Computed values

According to HSE06//r2SCAN+rVV10, a single Co adatom on monolayer MoTe2 (remark: the same calculation in r2SCAN+rVV10 missed its lab check on barriers; the adatom is metastable, as it's lower once it enters or rearranges the surface; assumes that the spin changes freely along the path) has an adatom migration barrier for hopping in the most favourable direction of 0.102 eV.

According to r2SCAN+rVV10, an isolated Ru adatom on Ru(0001) with in-surface Ni at a concentration of 1/4 ML (remark: not checked against measurements; the added element's arrangement is assumed) has an adatom migration barrier for hopping in the most favourable direction of 0.707 eV.

At the r2SCAN+rVV10 level, Cu/Ru(2 ML)/Ir(111) (single adatom, pseudomorphic film) (remark: not checked against measurements; the program warned about an electronic state; the added element's arrangement is assumed) shows an adatom migration barrier for hopping in the most favourable direction of 0.124 eV.

According to r2SCAN+rVV10, Mo/Nb(2 ML)/W(110) (single adatom, pseudomorphic film) (remark: not checked against measurements; the added element's arrangement is assumed) has an adatom migration barrier for hopping in the most favourable direction of 0.236 eV.

According to HSE06//r2SCAN+rVV10, a single Mo adatom on bare MgO(100) (remark: the same calculation in r2SCAN+rVV10 missed its lab check on barriers) has an adatom migration barrier for hopping in the most favourable direction of 0.144 eV.

At the r2SCAN+rVV10 level, a single Cu adatom on the Ni(111) surface (remark: this method missed its lab check on barriers) shows an adatom migration barrier for hopping in the most favourable direction of 0.085 eV.

According to RPBE, an isolated Co adatom on Co(0001) with in-surface In at a concentration of 1/4 ML (remark: not checked against measurements; the adatom is metastable, as it's lower once it enters or rearranges the surface; the added element's arrangement is assumed) has an adatom migration barrier for hopping in the most favourable direction of 0.823 eV and an E_exch, barrier for swapping with a top-layer atom of 1.348 eV.

At the rev-vdW-DF2 level, a single In adatom on monolayer MoS2 (remark: the same calculation in r2SCAN+rVV10 missed its lab check on barriers; the program warned about an electronic state) shows an adatom migration barrier for hopping in the most favourable direction of 0.067 eV.

At the r2SCAN+rVV10 level, Mo/Ru(2 ML)/Cu(111) (single adatom, pseudomorphic film) (remark: not checked against measurements; the adatom is partly embedded, or the surface buckles under it; probably depends on the cell's size; the slab's magnetism may be an artefact; the added element's arrangement is assumed) shows an adatom migration barrier for hopping in the most favourable direction of 0.588 eV and an E_exch, barrier for swapping with a top-layer atom of 1.204 eV.

According to DFT-PBEsol, Ru/Ir(2 ML)/Rh(111) (single adatom, pseudomorphic film) (remark: not checked against measurements; functionals disagree on its spin; the added element's arrangement is assumed) has an adatom migration barrier for hopping in the most favourable direction of 0.293 eV.

According to HSE06//r2SCAN+rVV10, an individual Co atom on an uncovered AlN(10-10) substrate (remark: the same calculation in r2SCAN+rVV10 missed its lab check on barriers; functionals disagree on its spin) has an adatom migration barrier for hopping in the most favourable direction of 0.485 eV and a second-lowest directional hopping barrier for surface diffusion of 1.324 eV.

At the RPBE level, a single Mo adatom on Ta(110) with Pd in a quarter of its top layer (remark: not checked against measurements; the added element's arrangement is assumed) shows an adatom migration barrier for hopping in the most favourable direction of 1.019 eV and an E_exch, barrier for swapping with a top-layer atom of 0.994 eV.